{"formula": "TaW", "sg": "Cmme, #67", "case": "(110) slab, 5.2 Å film", "xc": "DFT-PBEsol", "surface formation energy [J/m²]": 3.4}
{"formula": "BaTl2", "sg": "P63/mmc, #194", "case": "(10-10) slab, 9.1 Å film", "xc": "DFT (LDA)", "remark": "doubtful: it includes the strain energy of another functional's geometry", "surface formation energy [J/m²]": 0.9}
{"formula": "CrFeSeTe", "sg": "P3m1, #156", "case": "(11-20) slab, 5.8 Å film", "xc": "DFT-PBEsol", "surface formation energy [J/m²]": 0.2}
{"formula": "Fe2PtPd", "sg": "I4/mmm", "case": "(100) surface, 7.6 Å film", "xc": "EAM (force field)", "surface formation energy [J/m²]": 2.2}